Within r²SCAN, a Zn atom (bonded to 4 O; 3.20 Å from the defect) at an O vacancy holding one H (charge +1; as H on metal; the missing O was bonded to 1 In and 2 Ga; nearest metals Ga at 1.8 Å, Ga at 2.0 Å, In at 2.5 Å, In at 3.2 Å and Zn at 3.2 Å) in amorphous InGaZnO4 quenched at 270 K/ps (remark: not checked against measurements; a learned potential made the glass; includes a lasting rearrangement of the glass; without the cell's charged background, about 0.2 eV higher per unit of positive charge; with the core hole its sign may differ) is found to have a Zn 1s BE shift (initial state only) vs. mean Zn BE of the defect-free film of 0.70 eV and an initial-state ΔBE(Zn 1s) vs. the same atom without the defect of 0.97 eV.